Relaxed structures from a DFT study of RuCp2 adsorbed on Si0.5Ge0.5(100), with OH on each dimer's Si and H on its Ge, on alternate sides of the row

They can include metastable forms and reference structures, such as a clean host or a free molecule. Learned potentials proposed many of the starting structures, and made any amorphous part.

A slab (C10Ge28H34O4RuSi28), relaxed in r2SCAN+rVV10 with the first 32 atoms held:
105
Lattice="11.0667 0 0 0 11.0667 0 0 0 32" pbc="T T F"
H 3.598 0.842 5.015
H 9.121 0.841 5.006
H 4.704 1.916 5.021
H 10.257 1.954 5.036
H 0.807 3.582 5.037
H 6.372 3.599 5.017
H 1.93 4.685 5.029
H 7.483 4.721 5.046
H 9.133 6.326 5.044
H 3.584 6.371 5
H 4.724 7.489 5.036
H 10.237 7.505 5.044
H 0.831 9.102 5.049
H 6.342 9.119 5.042
H 1.928 10.234 5.017
H 7.467 10.225 5.018
Ge 2.767 0 5.959
Ge 8.3 0 5.959
Si 0 2.767 5.959
Ge 5.533 2.767 5.959
Ge 2.767 5.533 5.959
Si 8.3 5.533 5.959
Si 0 8.3 5.959
Si 5.533 8.3 5.959
Si 1.383 1.383 7.343
Ge 6.917 1.383 7.343
Si 4.15 4.15 7.343
Ge 9.683 4.15 7.343
Si 1.383 6.917 7.343
Si 6.917 6.917 7.343
Ge 4.15 9.683 7.343
Ge 9.683 9.683 7.343
Si 2.724 2.809 8.674
Si 0.05 5.517 8.702
Ge 5.535 5.529 8.72
Ge 2.755 8.274 8.743
Si 8.259 8.305 8.688
Si 5.548 11.05 8.715
Ge 0.002 0.037 8.762
Ge 8.333 2.736 8.787
Ge 4.119 1.391 9.988
Ge 9.668 6.906 9.988
Si 1.369 4.134 10.13
Si 6.931 4.156 10.06
Si 1.399 9.692 10.064
Si 9.717 1.391 10.224
Ge 4.164 6.913 10.22
Ge 6.906 9.669 10.165
Si 8.282 5.54 11.345
Ge 5.537 2.773 11.384
Ge 11.057 8.317 11.386
Si 2.778 11.052 11.355
Si 0.037 2.767 11.561
Ge 2.728 5.492 11.62
Si 5.54 8.303 11.63
Ge 8.34 11.057 11.633
Si 1.455 1.293 12.801
Ge 9.631 4.228 12.829
Si 6.994 6.84 12.826
Si 4.092 9.767 12.834
Ge 6.837 1.426 12.947
Si 9.768 9.608 12.924
Ge 4.226 4.09 12.967
Ge 1.292 6.975 12.958
Si 4.993 0.451 14.128
Ge 3.255 2.171 14.137
Si 6.081 5.096 14.125
Si 10.522 6.003 14.149
Ge 8.8 7.767 14.12
Ge 2.266 8.894 14.119
Si 0.495 10.614 14.069
Ge 7.785 3.322 14.154
H 8.351 8.14 15.546
O 0.036 0.008 15.6
H 2.821 2.488 15.583
H 8.207 2.986 15.594
O 10.812 5.376 15.642
O 5.775 5.687 15.639
H 2.659 8.572 15.572
O 5.293 0.07 15.717
H 2.619 5.83 15.73
H 6.029 10.542 15.887
H 0.556 0.711 16.001
H 5.104 5.256 16.179
H 0.221 5.904 16.311
H 10.944 8.394 16.409
C 2.735 5.733 16.801
H 1.361 4.038 17.305
H 4.229 7.329 17.293
C 0.058 8.201 17.456
C 2.07 4.779 17.639
C 3.59 6.529 17.63
H 9.682 6.555 17.939
H 1.636 9.703 17.95
Ru 1.532 6.802 18.279
C 10.451 7.238 18.27
C 0.979 8.913 18.278
C 2.517 4.983 18.978
C 3.455 6.06 18.973
C 10.957 7.357 19.599
C 0.875 8.393 19.604
H 2.202 4.421 19.843
H 3.971 6.457 19.834
H 10.648 6.77 20.45
H 1.444 8.722 20.46

A slab (C10Ge28H34O4RuSi28), relaxed in r2SCAN+rVV10 with the first 32 atoms held:
105
Lattice="11.0667 0 0 0 11.0667 0 0 0 32" pbc="T T F"
H 3.598 0.842 5.015
H 9.121 0.841 5.006
H 4.704 1.916 5.021
H 10.257 1.954 5.036
H 0.807 3.582 5.037
H 6.372 3.599 5.017
H 1.93 4.685 5.029
H 7.483 4.721 5.046
H 9.133 6.326 5.044
H 3.584 6.371 5
H 4.724 7.489 5.036
H 10.237 7.505 5.044
H 0.831 9.102 5.049
H 6.342 9.119 5.042
H 1.928 10.234 5.017
H 7.467 10.225 5.018
Ge 2.767 0 5.959
Ge 8.3 0 5.959
Si 0 2.767 5.959
Ge 5.533 2.767 5.959
Ge 2.767 5.533 5.959
Si 8.3 5.533 5.959
Si 0 8.3 5.959
Si 5.533 8.3 5.959
Si 1.383 1.383 7.343
Ge 6.917 1.383 7.343
Si 4.15 4.15 7.343
Ge 9.683 4.15 7.343
Si 1.383 6.917 7.343
Si 6.917 6.917 7.343
Ge 4.15 9.683 7.343
Ge 9.683 9.683 7.343
Si 2.723 2.813 8.671
Si 0.046 5.519 8.706
Ge 5.533 5.531 8.719
Ge 2.756 8.274 8.744
Si 8.261 8.304 8.688
Si 5.548 11.05 8.716
Ge 0.002 0.036 8.761
Ge 8.332 2.739 8.789
Ge 4.116 1.395 9.981
Ge 9.662 6.905 9.999
Si 1.37 4.137 10.13
Si 6.929 4.162 10.062
Si 1.395 9.689 10.066
Si 9.718 1.39 10.221
Ge 4.165 6.913 10.223
Ge 6.907 9.664 10.164
Si 2.769 11.062 11.345
Ge 5.527 2.783 11.377
Si 8.265 5.548 11.363
Ge 11.056 8.315 11.396
Si 0.037 2.767 11.556
Ge 2.73 5.493 11.624
Si 5.546 8.298 11.635
Ge 8.346 11.05 11.627
Si 1.45 1.297 12.802
Ge 9.638 4.232 12.82
Si 4.087 9.771 12.81
Ge 6.838 1.427 12.918
Si 6.981 6.84 12.871
Si 9.766 9.604 12.934
Ge 4.225 4.094 12.976
Ge 1.295 6.972 12.969
Si 5.007 0.436 14.094
Ge 3.261 2.164 14.128
Ge 7.802 3.304 14.134
Ge 8.807 7.765 14.142
Ge 2.27 8.911 14.106
Si 0.491 10.618 14.073
Si 6.093 5.052 14.16
Si 10.522 5.997 14.161
H 2.737 8.628 15.544
O 0.046 0.003 15.61
H 2.819 2.471 15.575
H 8.208 2.956 15.577
H 2.85 6.019 15.629
H 8.384 8.132 15.575
O 5.377 10.953 15.62
O 10.789 5.368 15.661
O 5.879 5.329 15.77
H 0.552 0.721 16
H 6.052 0.374 16.1
H 5.229 5.956 16.126
H 0.411 5.749 16.221
H 5.764 8.332 16.34
C 2.696 5.969 16.699
H 1.309 7.699 17.104
H 3.912 4.191 17.301
C 5.531 8.206 17.387
C 1.859 6.846 17.473
C 3.244 4.989 17.585
H 4.093 9.872 17.744
H 6.775 6.447 17.994
C 4.648 9.037 18.14
Ru 3.9 6.985 18.199
C 6.075 7.22 18.269
C 1.9 6.398 18.831
C 2.756 5.258 18.898
C 4.647 8.568 19.489
C 5.529 7.445 19.568
H 1.375 6.85 19.658
H 2.993 4.696 19.788
H 4.079 8.987 20.305
H 5.745 6.87 20.455
